Simulation summary

r²SCAN run on intermetallic NiRh₇ [#225] finished: colour CIELAB (L*) = 92, colour CIELAB (a*) = 0.00, colour CIELAB (b*) = 3, colour CIELAB (C*) = 3
r²SCAN run on intermetallic MgZr₄Ag [#123] finished: colour CIELAB (L*) = 80, colour CIELAB (a*) = 3, colour CIELAB (b*) = -2, colour CIELAB (C*) = 4
r2SCAN+rVV10 run on intermetallic Sr₂Ag₄InBi₃ [#115] finished: colour CIELAB (L*) = 70, colour CIELAB (a*) = 2, colour CIELAB (b*) = 0.00, colour CIELAB (C*) = 2
r²SCAN run on NbNiPd2 [Pmmn] finished: colour CIELAB (L*) = 82, colour CIELAB (a*) = 1, colour CIELAB (b*) = 0.00, colour CIELAB (C*) = 1
r²SCAN run on intermetallic Mg₂IrPd [#123] finished: colour CIELAB (L*) = 84, colour CIELAB (a*) = 0.00, colour CIELAB (b*) = 10, colour CIELAB (C*) = 10
r²SCAN run on intermetallic Zr₃Ru₄Zn [#166] finished: colour CIELAB (L*) = 76, colour CIELAB (a*) = 0.00, colour CIELAB (b*) = -2, colour CIELAB (C*) = 2
r²SCAN run on intermetallic YMg₄Au₅ [#123] finished: colour CIELAB (L*) = 90, colour CIELAB (a*) = -3, colour CIELAB (b*) = 0.00, colour CIELAB (C*) = 3
r²SCAN run on nickel rhodium platinum silicide (Ni₂RhPtSi₂) [#99] finished: colour CIELAB (L*) = 77, colour CIELAB (a*) = -1, colour CIELAB (b*) = 2, colour CIELAB (C*) = 2
r2SCAN+rVV10 run on lithium silver bromide (LiAg₅Br₈) [#82] finished: colour CIELAB (L*) = 30, colour CIELAB (a*) = -7, colour CIELAB (b*) = -8, colour CIELAB (C*) = 11
r²SCAN run on Au8Zn3Al2 [Cmmm] finished: colour CIELAB (L*) = 90, colour CIELAB (a*) = -1, colour CIELAB (b*) = 5, colour CIELAB (C*) = 5
r²SCAN run on barium ruthenium gold phosphide (BaRuAuP) [#129] finished: colour CIELAB (L*) = 71, colour CIELAB (a*) = 1, colour CIELAB (b*) = 10, colour CIELAB (C*) = 10
r²SCAN run on intermetallic YRhZn₂ [#63] finished: colour CIELAB (L*) = 81, colour CIELAB (a*) = 3, colour CIELAB (b*) = 4, colour CIELAB (C*) = 6
r²SCAN run on La2NiAu3Ge4 [P-4m2] finished: colour CIELAB (L*) = 78, colour CIELAB (a*) = 0.00, colour CIELAB (b*) = 6, colour CIELAB (C*) = 6
r²SCAN run on Ti₂SbP [#194] finished: colour CIELAB (L*) = 72, colour CIELAB (a*) = 4, colour CIELAB (b*) = -6, colour CIELAB (C*) = 7
r²SCAN run on Mg6Rh5Cu [Immm] finished: colour CIELAB (L*) = 83, colour CIELAB (a*) = -2, colour CIELAB (b*) = 6, colour CIELAB (C*) = 6
r²SCAN run on intermetallic Hf₃Mn₂Zn [#123] finished: colour CIELAB (L*) = 73, colour CIELAB (a*) = 4, colour CIELAB (b*) = 4, colour CIELAB (C*) = 6
r²SCAN run on strontium platinum antimonide (SrPt₅Sb₂) [#71] finished: colour CIELAB (L*) = 79, colour CIELAB (a*) = -1, colour CIELAB (b*) = 9, colour CIELAB (C*) = 9
r²SCAN run on Zr₂SbP [#194] finished: colour CIELAB (L*) = 73, colour CIELAB (a*) = 0.00, colour CIELAB (b*) = 1, colour CIELAB (C*) = 1
r²SCAN run on intermetallic YSc₂Zn₆ [#191] finished: colour CIELAB (L*) = 76, colour CIELAB (a*) = 5, colour CIELAB (b*) = 14, colour CIELAB (C*) = 15
r²SCAN run on Ag6Au5Zn [Immm] finished: colour CIELAB (L*) = 93, colour CIELAB (a*) = -1, colour CIELAB (b*) = 22, colour CIELAB (C*) = 22
r²SCAN run on Sr2Zn3Al5 [Ibam] finished: colour CIELAB (L*) = 79, colour CIELAB (a*) = 3, colour CIELAB (b*) = -1, colour CIELAB (C*) = 3
r²SCAN run on intermetallic Mg₃Ni₂PtIn₃ [#189] finished: colour CIELAB (L*) = 79, colour CIELAB (a*) = 2, colour CIELAB (b*) = -2, colour CIELAB (C*) = 3
r²SCAN run on strontium rhodium germanide (Sr₂Rh₂Ge) [#43] finished: colour CIELAB (L*) = 73, colour CIELAB (a*) = 1, colour CIELAB (b*) = 1, colour CIELAB (C*) = 2
r2SCAN+rVV10 run on barium indium bismuth phosphide (Ba₂InBiP) [#11] finished: colour CIELAB (L*) = 65, colour CIELAB (a*) = 0.00, colour CIELAB (b*) = -3, colour CIELAB (C*) = 3